{"formula": "antiferrodistortive SrTiO3", "case": "Ti-site Tc, charge 0, spin 3/2, about C1 symmetry, nucleus: Tc with 6 O at 1.97 to 2.00 Å, part of the defect and with the most spin", "xc": "PBEsol on HSE06 geometries", "remark": "transition-metal guests' couplings missed their lab check; some of the distortion may be the host's own; the orbital term is left out, and may be large", "⁹⁹Tc Fermi contact coupling [MHz]": -201, "technetium-99 anisotropic hyperfine coupling b (A∥ = a + 2b) [MHz]": 0.70}